First-principles data

[ωB97M-V/SMD//B3LYP-D4] Si–O bond cleavage in Si(OH)3-OSiF3 (a cluster model of SiO2) by OH⁻ in aqueous solution, with 3 extra explicit water molecules and 1 M etchant, via an associative route (remark: this method missed its lab check): Gibbs free energy of association of the separated reactants into the reactant complex at 25 °C = -25.9 kJ/mol, free energy of activation from the separated reactants to the first transition state at 25 °C (Si–O bond formation with 2 hydrogen transfers) = 26.4 kJ/mol, Gibbs free energy change for forming the intermediate adduct from the separated reactants at 25 °C = -23.4 kJ/mol, Gibbs free energy of TS2 (Si–O bond cleavage) relative to the separated reactants at 25 °C = -13.6 kJ/mol, Gibbs free energy of the product complex relative to the separated reactants at 25 °C = -46.3 kJ/mol
[r²SCAN-D4/SMD//B3LYP-D4] aqueous cleavage of the Si-N bond of Si(SiH3)(NH2)2-NHSiH3 (a cluster model of silicon-rich nitride) by H3PO4, with 3 extra explicit water molecules and 1 M etchant, via an associative route (remark: this method missed its lab check): Gibbs free energy of association of the separated reactants into the reactant complex at 25 °C = -9.7 kJ/mol, Gibbs energy change from the separated reactants to the first intermediate (adduct) at 25 °C = -65.8 kJ/mol, G(TS2, 2 H transfers) − G(separated reactants) at 25 °C = -34.9 kJ/mol, Gibbs free energy change from the separated reactants to the second intermediate, an adduct, at 25 °C = -40.0 kJ/mol, Gibbs free energy change at 25 °C from the separated reactants to the third transition state (3 H transfers) = -7.1 kJ/mol, ΔG(separated reactants → adduct IM3) at 25 °C = -42.9 kJ/mol
[PBE0-D3(BJ)/SMD//B3LYP-D4] OH⁻ attack with Si–N bond breaking at the Si(NH2)2-NH site of a Si(NH2)2NH(SiH2NH) ring cluster representing silicon nitride in aqueous medium, with 3 extra explicit water molecules and 1 M etchant, via an associative route (remark: this method missed its lab check): Gibbs free energy of association of the separated reactants into the reactant complex at 25 °C = 26.2 kJ/mol, ΔG‡(TS1) vs. separated reactants (Si–O formation + H transfer, 25 °C) = 57.2 kJ/mol, Gibbs free energy change for forming the intermediate adduct from the separated reactants at 25 °C = 10.0 kJ/mol, free-energy change from the separated reactants to the second transition state (Si–N bond scission accompanied by hydrogen transfer) at 25 °C = 12.4 kJ/mol, Gibbs free energy of the product complex relative to the separated reactants at 25 °C = -83.0 kJ/mol
[PBE0-D3(BJ)/SMD//B3LYP-D4] H3PO4-induced Ti–N bond rupture in the oxidized titanium nitride surface model Ti(OH)3-NHTi(OH)3 under aqueous conditions, 3 additional explicit water molecules, 1 M etchant, pathway in which the metal first binds the incoming group (remark: this method missed its lab check; includes the metal's uptake of water; the metal may hold too few waters; forms with a further bridge, which can be much lower, were left out): Gibbs free energy of association of the separated reactants into the reactant complex at 25 °C = -27.0 kJ/mol, ΔG of TS1 for Ti-O bond formation at 25 °C with respect to the separate reactants = -10.6 kJ/mol, free energy at 25 °C of the intermediate with the bond unbroken and a new non-aqua ligand on the metal centre, relative to the isolated reactants = -59.2 kJ/mol, Gibbs free energy of TS2 (Ti–N bond cleavage) relative to the separated reactants at 25 °C = -33.7 kJ/mol, Gibbs free energy of the product complex relative to the separated reactants at 25 °C = -90.5 kJ/mol
[ωB97M-V/C-PCM//B3LYP-D4] aqueous cleavage of the Si-O bond of Si(OSi(OH)3)2F-OSi(OH)3 (a cluster model of SiO2) by water (helped by H3PO4), with 3 extra explicit water molecules and 1 M etchant, via an associative route (remark: this method missed its lab check): Gibbs free energy of association of the separated reactants into the reactant complex at 25 °C = 18.2 kJ/mol, Gibbs energy change from the separated reactants to the first intermediate (adduct) at 25 °C = 52.7 kJ/mol, Gibbs free energy change from the separated reactants to the second intermediate, an adduct, at 25 °C = 70.0 kJ/mol, ΔG(separated reactants → adduct IM3) at 25 °C = 54.6 kJ/mol, ΔG(isolated reactants → Si–O cleavage TS4) at 25 °C = 59.2 kJ/mol, Gibbs free energy of the product complex relative to the separated reactants at 25 °C = 50.6 kJ/mol
[LC-ωPBE-D3(BJ)/SMD//B3LYP-D4] the aqueous cleavage of the Ti-O bond of Ti(OH)3-OTi(OH)3 (a cluster model of TiO2) by HF, 3 further explicit waters, etchant at 1 mol/L, a path on which the metal first binds the new group (remark: this method missed its lab check; includes the metal's uptake of water; the metal may hold too few waters; forms with a further bridge, which can be much lower, were left out): Gibbs free energy of association of the separated reactants into the reactant complex at 25 °C = 20.6 kJ/mol, Gibbs energy change at 25 °C from the separated reactants to the first intermediate (bond uncleaved, metal bearing a new group other than water) = -22.8 kJ/mol, G(TS2, 3 H transfers) − G(separated reactants) at 25 °C = 14.5 kJ/mol, Gibbs free energy of the second intermediate (bond intact, new non-water ligand on the metal) relative to the separated reactants at 25 °C = -7.1 kJ/mol, free energy at 25 °C of the third activated complex (cleavage of the Ti-O bond) with the separated reactants taken as zero = 18.3 kJ/mol, Gibbs free energy of the product complex relative to the separated reactants at 25 °C = 6.9 kJ/mol
[PBE0-D3(BJ)/SMD//B3LYP-D4] the aqueous cleavage of the Si-Si bond of Si(OH)3-SiH2OH (a cluster model of silicon) by water, 3 further explicit waters, in pure water, associative path (remark: this method missed its lab check): Gibbs free energy of association of the separated reactants into the reactant complex at 25 °C = -2.9 kJ/mol, Gibbs energy change from the separated reactants to the first intermediate (adduct) at 25 °C = 79.3 kJ/mol, Gibbs free energy change from the separated reactants to the second intermediate, an adduct, at 25 °C = 48.1 kJ/mol, Gibbs energy of the third transition state relative to the separated reactants (Si-Si breaks and H transfer, 25 °C) = 103.8 kJ/mol, ΔG(INT3) vs. separated reactants (bond broken, new group on the center, 25 °C) = 61.3 kJ/mol, ΔG‡ of TS4 measured from the separated reactants at 25 °C (step with 3 H transfers) = 67.6 kJ/mol
[PBE0-D3(BJ)/SMD//B3LYP-D4] Ge–H bond-breaking reaction of GeH(SiH3)(OH)–H, a cluster model for SiGe, with OH⁻(aq), with 3 extra explicit water molecules and 1 M etchant, via an associative route (remark: this method missed its lab check): Gibbs free energy of association of the separated reactants into the reactant complex at 25 °C = 9.8 kJ/mol, ΔG‡(TS1) vs. separated reactants (Ge–O formation + H transfer, 25 °C) = 41.4 kJ/mol, Gibbs energy change from the separated reactants to the first intermediate (adduct) at 25 °C = 35.9 kJ/mol, G_rel of intermediate 2 after bond scission and attachment of a new group to the center (25 °C, reference: separated reactants) = 82.3 kJ/mol, Gibbs free energy change at 25 °C from the isolated reactants to the third transition state (transfer of hydrogen) = 86.7 kJ/mol, Gibbs free energy of the product complex relative to the separated reactants at 25 °C = 10.5 kJ/mol
[r²SCAN-D4/SMD//B3LYP-D4] Ge-Ge bond cleavage by F⁻ in the germanium cluster model Ge(GeH3)2(OH)-GeH3 in water, 3 extra explicit H2O, [etchant] = 1 M, direct route, no adduct (remark: this method missed its lab check): Gibbs free energy of association of the separated reactants into the reactant complex at 25 °C = 21.9 kJ/mol, ΔG(separated reactants → intermediate) at 25 °C, with the bond cleaved and a new substituent on the central atom = 108.5 kJ/mol, ΔG(separated reactants → TS2) at 25 °C (H transfer) = 112.0 kJ/mol, Gibbs free energy of the product complex relative to the separated reactants at 25 °C = 52.7 kJ/mol
[LC-ωPBE-D3(BJ)/SMD//B3LYP-D4] Si–O bond cleavage in SiF3-OSi(OH)3 (a cluster model of SiO2) by OH⁻ in aqueous solution, with 3 extra explicit water molecules and 1 M etchant, via an associative route (remark: this method missed its lab check): Gibbs free energy of association of the separated reactants into the reactant complex at 25 °C = -19.3 kJ/mol, Gibbs energy change from the separated reactants to the first intermediate (adduct) at 25 °C = -85.7 kJ/mol, Gibbs energy at 25 °C of the second transition state, where the silicon–oxygen bond forms, referenced to infinitely separated reactants = -44.6 kJ/mol, Gibbs free energy change from the separated reactants to the second intermediate, an adduct, at 25 °C = -55.1 kJ/mol, ΔG(separated reactants → TS3, 25 °C) for Si–O cleavage coupled with 3 H transfers = -20.9 kJ/mol, Gibbs free energy of the product complex relative to the separated reactants at 25 °C = -75.3 kJ/mol
[ωB97M-V/C-PCM//B3LYP-D4] Ge–Si bond cleavage in GeH(OH)2-SiH3 (a cluster model of SiGe) by HF2⁻ in aqueous solution, 3 extra explicit H2O, [etchant] = 1 M, direct route, no adduct (remark: this method missed its lab check): Gibbs free energy of association of the separated reactants into the reactant complex at 25 °C = 17.0 kJ/mol, Gibbs energy of the first transition state relative to the separated reactants (Ge-F forms, Ge-Si breaks and 2 H transfers, 25 °C) = 138.9 kJ/mol, ΔG(separated reactants → intermediate) at 25 °C, with the bond cleaved and a new substituent on the central atom = 131.7 kJ/mol, G(TS2, 3 H transfers) − G(separated reactants) at 25 °C = 132.4 kJ/mol, Gibbs free energy of the product complex relative to the separated reactants at 25 °C = -34.1 kJ/mol
[PBE0-D3(BJ)/SMD//B3LYP-D4] Si–N scission reaction between F⁻ and a water-solvated silicon nitride cluster (Si(OH)3-NH2), 1 further explicit water, etchant at 1 mol/L, associative path (remark: this method missed its lab check; with so few waters the separated reactants lie too high, so the etchant seems too reactive): Gibbs free energy of association of the separated reactants into the reactant complex at 25 °C = -13.1 kJ/mol, ΔG of TS1 for Si-F bond formation at 25 °C with respect to the separate reactants = 14.6 kJ/mol, Gibbs energy change from the separated reactants to the first intermediate (adduct) at 25 °C = -0.9 kJ/mol, ΔG(separated reactants → TS2) at 25 °C (H transfer) = 11.5 kJ/mol, Gibbs free energy change from the separated reactants to the second intermediate, an adduct, at 25 °C = 7.5 kJ/mol, ΔG(separated reactants → adduct IM3) at 25 °C = 0.1 kJ/mol
[ωB97M-V/SMD//B3LYP-D4] aqueous cleavage of the Si-O bond of Si(OH)3-OH by HF with H3PO4, associative reaction path, 1 M etchant as a preformed complex, 3 added explicit waters (remark: this method missed its lab check): Gibbs free energy of association of the separated reactants into the reactant complex at 25 °C = 24.6 kJ/mol, ΔG‡(TS1) vs. separated reactants (Si–F formation + H transfer, 25 °C) = 57.2 kJ/mol, Gibbs energy change from the separated reactants to the first intermediate (adduct) at 25 °C = 34.1 kJ/mol, Gibbs free energy change from the separated reactants to the second intermediate, an adduct, at 25 °C = 20.3 kJ/mol, free energy at 25 °C of the third activated complex (cleavage of the Si-O bond) with the separated reactants taken as zero = 25.5 kJ/mol, Gibbs free energy of the product complex relative to the separated reactants at 25 °C = -1.1 kJ/mol
[PBE0-D3(BJ)/SMD//B3LYP-D4] aqueous Si–N cleavage of the SiF3-N(SiH3)2 cluster model of SiN_x with water as the reactant and NH3 as the promoter, with 3 extra explicit water molecules and 1 M etchant, via an associative route (remark: this method missed its lab check): Gibbs free energy of association of the separated reactants into the reactant complex at 25 °C = 35.5 kJ/mol, Gibbs energy change from the separated reactants to the first intermediate (adduct) at 25 °C = 3.4 kJ/mol, Gibbs free energy change from the separated reactants to the second intermediate, an adduct, at 25 °C = -38.6 kJ/mol, Gibbs free energy change at 25 °C from the isolated reactants to the third transition state (transfer of hydrogen) = 11.6 kJ/mol, ΔG(separated reactants → adduct IM3) at 25 °C = 8.3 kJ/mol, relative Gibbs free energy of transition state 4 at 25 °C (Si–N bond cleavage and H transfer, separated reactants = 0) = 6.3 kJ/mol
[DLPNO-CCSD(T)/CBS//B3LYP-D4 plus ωB97M-V/SMD solvation] the aqueous cleavage of the Si-O bond of Si(CH3)3-OSiH3 (a cluster model of a low-k organosilicate) by HF, 3 further explicit waters, etchant at 1 mol/L, associative path (remark: this method missed its lab check): Gibbs free energy of association of the separated reactants into the reactant complex at 25 °C = 32.7 kJ/mol, Gibbs free energy change for forming the intermediate adduct from the separated reactants at 25 °C = 120.3 kJ/mol, Gibbs free energy of the product complex relative to the separated reactants at 25 °C = 19.6 kJ/mol
[ωB97M-V/C-PCM//B3LYP-D4] the aqueous cleavage of the B-N bond of B(OH)2-NHB(NH2)2 (a cluster model of boron nitride) by F⁻, 3 further explicit waters, etchant at 1 mol/L, associative path (remark: this method missed its lab check): Gibbs free energy of association of the separated reactants into the reactant complex at 25 °C = 19.2 kJ/mol, ΔG of TS1 for B-F bond formation at 25 °C with respect to the separate reactants = 70.9 kJ/mol, Gibbs energy change from the separated reactants to the first intermediate (adduct) at 25 °C = 50.8 kJ/mol, ΔG(separated reactants → TS2) at 25 °C (H transfer) = 68.8 kJ/mol, Gibbs free energy change from the separated reactants to the second intermediate, an adduct, at 25 °C = 63.2 kJ/mol, Gibbs free energy change at 25 °C from the isolated reactants to the third transition state (transfer of hydrogen) = 75.9 kJ/mol
[PBE0-D3(BJ)/SMD//B3LYP-D4] aqueous cleavage of the Si-O bond of Si(CH2Cl)(OH)2-OSiH3 (a cluster model of a low-k film or a silane's monolayer) by HF with H3O⁺, associative reaction path, 1 M etchant as a preformed complex, 3 added explicit waters (remark: this method missed its lab check): Gibbs free energy of association of the separated reactants into the reactant complex at 25 °C = 15.8 kJ/mol, free energy of activation from the separated reactants to the first transition state at 25 °C (Si–F bond formation with 3 hydrogen transfers) = 71.7 kJ/mol, Gibbs energy change from the separated reactants to the first intermediate (adduct) at 25 °C = 30.5 kJ/mol, Gibbs free energy change from the separated reactants to the second intermediate, an adduct, at 25 °C = 49.6 kJ/mol, Gibbs free energy change at 25 °C from the isolated reactants to the third transition state (transfer of hydrogen) = 49.9 kJ/mol, ΔG(separated reactants → adduct IM3) at 25 °C = 46.6 kJ/mol
[DLPNO-CCSD(T)/CBS//B3LYP-D4 plus ωB97M-V/SMD solvation] the aqueous oxidation of the Ge-H bond of GeH(SiH3)F-H (a cluster model of SiGe) by HO2⁻, 3 further explicit waters, etchant at 1 mol/L, multistep oxidation (remark: this method missed its lab check): Gibbs free energy of association of the separated reactants into the reactant complex at 25 °C = 18.0 kJ/mol, Gibbs free energy change for forming the intermediate adduct from the separated reactants at 25 °C = -10.8 kJ/mol, Gibbs energy at 25 °C of the second activated complex (formation of H–O, scission of Ge–H and O–O, transfer of hydrogen) taking the separated reactants as zero = 90.9 kJ/mol, Gibbs free energy of the product complex relative to the separated reactants at 25 °C = -389.1 kJ/mol
[LC-ωPBE-D3(BJ)/SMD//B3LYP-D4] hydrolysis of Si(NH2)3–NHSi(CH3)3 (a cluster mimicking SiCN) at the Si–N bond promoted by H3PO4(aq), with 3 extra explicit water molecules and 1 M etchant, via an associative route (remark: this method missed its lab check): Gibbs free energy of association of the separated reactants into the reactant complex at 25 °C = -27.9 kJ/mol, ΔG of TS1 for Si-O bond formation at 25 °C with respect to the separate reactants = -5.0 kJ/mol, Gibbs energy change from the separated reactants to the first intermediate (adduct) at 25 °C = -24.1 kJ/mol, G(TS2, 2 H transfers) − G(separated reactants) at 25 °C = -13.2 kJ/mol, Gibbs free energy change from the separated reactants to the second intermediate, an adduct, at 25 °C = -80.6 kJ/mol, ΔG(separated reactants → adduct IM3) at 25 °C = -66.1 kJ/mol
[ωB97M-V/SMD//B3LYP-D4] aqueous oxidation of the Si-Si bond of SiH-Si under the dimer of a nine-atom cage cut from Si(100) and capped with H (a cluster model of silicon) by HO2⁻, 1 M etchant, +3 explicit H2O, multi-step oxidation (remark: this method missed its lab check): Gibbs free energy of association of the separated reactants into the reactant complex at 25 °C = 15.5 kJ/mol, intermediate Gibbs free energy w.r.t. reactants at infinite separation (unbroken bond, 25 °C) = 7.9 kJ/mol, G_rel of TS2 (Si–O formation, Si–Si and O–O scission, 25 °C, zero at isolated reactants) = 45.5 kJ/mol, Gibbs free energy of the product complex relative to the separated reactants at 25 °C = -481.5 kJ/mol
[r²SCAN-D4/SMD//B3LYP-D4] aqueous cleavage of the Si-F bond of Si(OSiH3)3-F (a cluster model of fluorinated SiO2) by water, associative route in pure H₂O, 3 explicit waters in addition to the reactants (remark: this method missed its lab check): Gibbs free energy of association of the separated reactants into the reactant complex at 25 °C = 20.3 kJ/mol, ΔG of TS1 for Si-O bond formation at 25 °C with respect to the separate reactants = 45.2 kJ/mol, Gibbs energy change from the separated reactants to the first intermediate (adduct) at 25 °C = 36.0 kJ/mol, G(TS2, 3 H transfers) − G(separated reactants) at 25 °C = 44.8 kJ/mol, Gibbs free energy change from the separated reactants to the second intermediate, an adduct, at 25 °C = 46.5 kJ/mol, ΔG(separated reactants → adduct IM3) at 25 °C = 50.5 kJ/mol
[LC-ωPBE-D3(BJ)/SMD//B3LYP-D4] Si-Si bond oxidation by peracetic acid in water (Si cluster model SiH2(OH)-Si(OH)3), 1 M etchant, +3 explicit H2O, multi-step oxidation (remark: this method missed its lab check): Gibbs free energy of association of the separated reactants into the reactant complex at 25 °C = 11.3 kJ/mol, ΔG of TS1 for Si-O bond formation at 25 °C with respect to the separate reactants = 77.4 kJ/mol, intermediate Gibbs free energy w.r.t. reactants at infinite separation (unbroken bond, 25 °C) = 70.3 kJ/mol, G_rel of TS2 (Si–O formation, Si–Si and O–O scission, 25 °C, zero at isolated reactants) = 77.8 kJ/mol, Gibbs free energy of the product complex relative to the separated reactants at 25 °C = -567.7 kJ/mol
[ωB97M-V/SMD//B3LYP-D4] Si–O bond cleavage in Si(OH)3-OGe(OH)3 (a cluster model of SiGe oxide) by HF in aqueous solution, with 3 extra explicit water molecules and 1 M etchant, via an associative route (remark: this method missed its lab check): Gibbs free energy of association of the separated reactants into the reactant complex at 25 °C = 14.2 kJ/mol, ΔG‡(TS1) vs. separated reactants (Si–F formation + H transfer, 25 °C) = 47.8 kJ/mol, Gibbs energy change from the separated reactants to the first intermediate (adduct) at 25 °C = 29.1 kJ/mol, ΔG(separated reactants → TS2) at 25 °C (H transfer) = 29.1 kJ/mol, Gibbs free energy change from the separated reactants to the second intermediate, an adduct, at 25 °C = 21.0 kJ/mol, free energy at 25 °C of the third activated complex (cleavage of the Si-O bond) with the separated reactants taken as zero = 23.2 kJ/mol
[LC-ωPBE-D3(BJ)/SMD//B3LYP-D4] the aqueous cleavage of the Si-O bond of SiF3-OB(OH)2 (a cluster model of borosilicate glass) by H3PO4, 3 further explicit waters, etchant at 1 mol/L, associative path (remark: this method missed its lab check): Gibbs free energy of association of the separated reactants into the reactant complex at 25 °C = 30.3 kJ/mol, Gibbs energy change from the separated reactants to the first intermediate (adduct) at 25 °C = 9.2 kJ/mol, free energy of the Si–O bond-forming/H-transfer transition state TS2 at 25 °C relative to the reactants at infinite separation = 24.4 kJ/mol, Gibbs free energy change from the separated reactants to the second intermediate, an adduct, at 25 °C = 4.8 kJ/mol, ΔG(separated reactants → adduct IM3) at 25 °C = 12.3 kJ/mol, G(INT4, adduct) − G(separated reactants) at 25 °C = 24.0 kJ/mol
[LC-ωPBE-D3(BJ)/SMD//B3LYP-D4] wet-etch reaction in which aqueous OH⁻ breaks the Si-Si bond of silicon modeled as a Si(OH)2F-SiH3 cluster, with 3 extra explicit water molecules and 1 M etchant, via an associative route (remark: this method missed its lab check): Gibbs free energy of association of the separated reactants into the reactant complex at 25 °C = -17.5 kJ/mol, ΔG of TS1 for Si-O bond formation at 25 °C with respect to the separate reactants = 31.7 kJ/mol, Gibbs energy change from the separated reactants to the first intermediate (adduct) at 25 °C = -21.9 kJ/mol, Gibbs free energy of TS2 (Si–Si bond cleavage) relative to the separated reactants at 25 °C = 20.0 kJ/mol, G_rel of intermediate 2 after bond scission and attachment of a new group to the center (25 °C, reference: separated reactants) = -5.5 kJ/mol, Gibbs free energy change at 25 °C from the isolated reactants to the third transition state (transfer of hydrogen) = -7.2 kJ/mol
[PBE0-D3(BJ)/SMD//B3LYP-D4] aqueous cleavage of the Si-C bond of Si(OH)3-CH=CH2 (a cluster model of a low-k film, as made or after a plasma) by HF, with 3 extra explicit water molecules and 1 M etchant, via an associative route (remark: this method missed its lab check): Gibbs free energy of association of the separated reactants into the reactant complex at 25 °C = 13.3 kJ/mol, ΔG‡(TS1) vs. separated reactants (Si–F formation + H transfer, 25 °C) = 62.7 kJ/mol, Gibbs free energy change for forming the intermediate adduct from the separated reactants at 25 °C = 55.7 kJ/mol, ΔG of TS2 vs. separated reactants (Si–C cleavage + H transfer, 25 °C) = 130.1 kJ/mol, Gibbs free energy of the product complex relative to the separated reactants at 25 °C = -91.1 kJ/mol
[PBE0-D3(BJ)/SMD//B3LYP-D4] Si-Si bond cleavage in Si(OH)3-SiH3 (a cluster model of silicon) by F⁻ in aqueous solution, with 6 extra explicit water molecules and 1 M etchant, via an associative route (remark: this method missed its lab check): Gibbs free energy of association of the separated reactants into the reactant complex at 25 °C = -3.9 kJ/mol, ΔG of TS1 for Si-F bond formation at 25 °C with respect to the separate reactants = 34.5 kJ/mol, Gibbs energy change from the separated reactants to the first intermediate (adduct) at 25 °C = 24.0 kJ/mol, Gibbs free energy of TS2 (Si–Si bond cleavage) relative to the separated reactants at 25 °C = 45.2 kJ/mol, G_rel of intermediate 2 after bond scission and attachment of a new group to the center (25 °C, reference: separated reactants) = 12.9 kJ/mol, Gibbs free energy change at 25 °C from the isolated reactants to the third transition state (transfer of hydrogen) = 11.1 kJ/mol
[r²SCAN-D4/SMD//B3LYP-D4] aqueous-phase Si–Cl scission of SiCl3-Cl by HF, with 3 extra explicit water molecules and 1 M etchant, via an associative route (remark: this method missed its lab check): Gibbs free energy of association of the separated reactants into the reactant complex at 25 °C = 34.1 kJ/mol, free energy of activation from the separated reactants to the first transition state at 25 °C (Si–F bond formation with 2 hydrogen transfers) = 53.9 kJ/mol, Gibbs free energy change for forming the intermediate adduct from the separated reactants at 25 °C = 0.0 kJ/mol, Gibbs free energy of TS2 (Si–Cl bond cleavage) relative to the separated reactants at 25 °C = 7.5 kJ/mol, Gibbs free energy of the product complex relative to the separated reactants at 25 °C = -16.0 kJ/mol
[ωB97M-V/C-PCM//B3LYP-D4] germanium–hydrogen bond cleavage by HF in aqueous media for germanium modeled as a Ge(GeH3)3–H cluster, 3 extra explicit H2O, [etchant] = 1 M, direct route, no adduct (remark: this method missed its lab check): Gibbs free energy of association of the separated reactants into the reactant complex at 25 °C = 44.3 kJ/mol, free energy change at 25 °C from the separate reactants to the transition state for Ge-F bond making, Ge-H bond breaking and H transfer = 172.9 kJ/mol, Gibbs free energy of the product complex relative to the separated reactants at 25 °C = 41.2 kJ/mol
[ωB97M-V/C-PCM//B3LYP-D4] the aqueous cleavage of the Ge-O bond of Ge(OH)2F-OGe(OH)3 (a cluster model of GeO2) by HF, 3 further explicit waters, etchant at 1 mol/L, associative path (remark: this method missed its lab check): Gibbs free energy of association of the separated reactants into the reactant complex at 25 °C = 21.4 kJ/mol, ΔG‡(TS1) vs. separated reactants (Ge–F formation + H transfer, 25 °C) = 17.7 kJ/mol, Gibbs energy change from the separated reactants to the first intermediate (adduct) at 25 °C = 8.0 kJ/mol, Gibbs free energy change from the separated reactants to the second intermediate, an adduct, at 25 °C = 2.1 kJ/mol, ΔG‡ for Ge-O bond formation via TS3 measured from the separated reactants at 25 °C = 6.0 kJ/mol, ΔG(separated reactants → adduct IM3) at 25 °C = -5.5 kJ/mol
[ωB97M-V/C-PCM//B3LYP-D4] HF attack on a Si(OH)3-OSiH3 cluster representing SiO2 with Si–O bond rupture in aqueous medium, no further explicit waters, etchant at 1 mol/L, associative path (remark: this method missed its lab check): Gibbs free energy of association of the separated reactants into the reactant complex at 25 °C = 7.4 kJ/mol, ΔG‡(TS1) vs. separated reactants (Si–F formation + H transfer, 25 °C) = 101.2 kJ/mol, Gibbs free energy change for forming the intermediate adduct from the separated reactants at 25 °C = 9.9 kJ/mol, free-energy change from the separated reactants to the second transition state (Si–O bond scission accompanied by hydrogen transfer) at 25 °C = 95.4 kJ/mol, Gibbs free energy of the product complex relative to the separated reactants at 25 °C = -3.5 kJ/mol
[ωB97M-V/C-PCM//B3LYP-D4] neutral Mo–O bond hydrolysis in MoO2(OH)–OMoO2OH (MoO3 cluster model) in water, hydrolytic cleavage in neat water with 3 additional explicit waters (remark: this method missed its lab check; includes the metal's uptake of water; the metal may hold too few waters; forms with a further bridge, which can be much lower, were left out): Gibbs free energy of association of the separated reactants into the reactant complex at 25 °C = 17.7 kJ/mol, Gibbs free energy of the product complex relative to the separated reactants at 25 °C = 34.2 kJ/mol